| crystal | symmetry | system | theory | remark | result |
|---|---|---|---|---|---|
| HgZn3S4 | P3m1 | - | PW91 | - | electron band mass 0.12 m0 |
| PdPtGe | Pm | - | DFT-PBE | - | electronic density of states near the Fermi level (within about 0.2 eV) 0.239 states/eV per atom |
| Nb4S3Se5 | P3m1 | - | DFT-PBE | - | theoretical bandgap energy 0.0 eV |
| InAl₅N₅Sb | P3m1 | - | DFT-PBEsol | - | ΔHf -0.9 eV/atom |
| YGaPb | P-62m | - | AM05 | doubtful: it includes the strain energy of another functional's geometry | ΔHf -0.4 eV/atom |
| NiMo | P6̄m2 | - | SevenNet-0 (machine-learned potential) | doubtful: the cell is unstable against strain in DFT | bulk modulus K 233 GPa |
| ordered InAs₀.₅Sb₀.₅ | P4̄m2 | constrained to the In₂PSb lattice | PET-MAD-S 1.6 (machine-learned potential) | - | lowest optical phonon frequency at Γ (imaginary shown as negative) 41.28 cm⁻¹ |
| NbMoAs₄ | Cm | uniaxial strain ε = +1.2% along [010] | RPBE+SOC | - | electronic density of states near the Fermi level (within about 0.2 eV) 0.498 states/eV per atom |
| In₂SbBi | R3m | +1.6% (0001) biaxial strain | PET-OMAD-S (machine-learned potential) | - | strain energy per atom 4.421 meV atom⁻¹; mean biaxial stress (tension positive) 1.218 GPa |
| D022 niobium trialuminide | I4/mmm | +0.75% (001) biaxial strain | DFT-PBEsol | - | out-of-plane strain ε⊥ for the (001) orientation -0.267 % |
| rutile TiO2 | P42/mnm | +3% biaxial strain in the (110) plane, other dimensions held | vdW-DF2 | - | strain energy per atom 31.21 meV atom⁻¹; mean biaxial stress (tension positive) 14.07 GPa |
| Pb2SSe | R-3m | at 4.5 GPa | DFT-PBEsol | - | lattice parameter along the a axis 4.151 angstrom; c 20.30 angstrom; ρ 8.639 g cm⁻³; average nearest-neighbour interatomic distance 2.914 angstrom; minimum distance from S to its nearest neighbors 2.895 angstrom; maximum first-shell bond length around sulfur 2.895 angstrom |